DFT results

When TlNpO3(TeO3) (P1) is calculated with DFT (r2SCAN), the calculated direct band gap is 1.25 eV and the calculated band gap with SOC is 1.01 eV.
We ran DFT (r2SCAN) on Ti₄PdCu (Cmmm, no. 65) and found that its resistivity × MFP, worst axis is 17.4 ×10⁻¹⁶ Ω m².
We ran DFT (r2SCAN) on LiY2PtO6 (P21/c) and found that its minimum Pt–O interatomic distance is 1.97 Å, its minimum Li–O interatomic distance is 2.02 Å and its minimum Y–O interatomic distance is 2.25 Å.
When Sc₁₂Co₆Pt (Im3̄, no. 204) is calculated with DFT (r2SCAN), the modulus of the Sc atomic spin moment with SO coupling is 0.16 μ_B, the modulus of the Co atomic spin moment with SO coupling is 0.82 μ_B and the net spin magnetisation including spin-orbit coupling is 0.13 μB per formula unit.
When TiNbVW (F4̄3m, no. 216) is calculated with DFT (r2SCAN), the Im ε_inter at ħω = 3 eV is 20 and the Im ε_inter at ħω = 5 eV is 15.
We ran DFT (r2SCAN) on KCmMo₂O₈ (I4̄, no. 82) and found that its magnitude of the Cm spin magnetic moment with spin-orbit coupling is 6.37 μ_B.
We ran r²SCAN+rVV10 on YBi₃Se₆ (P2₁/m, no. 11) and found that its splitting of the top two valence bands is 0.17 eV.
When Ca₃La₄O₉ (R3, no. 146) is calculated with DFT (r2SCAN), the pressure coefficient of the band gap dE_g/dP is 32.3 meV/GPa, the calculated volumetric deformation potential of the energy gap is -3.12 eV, the calculated dE_g^dir/d ln V is -3.12 eV and the bulk modulus under hydrostatic loading is 96.6 GPa.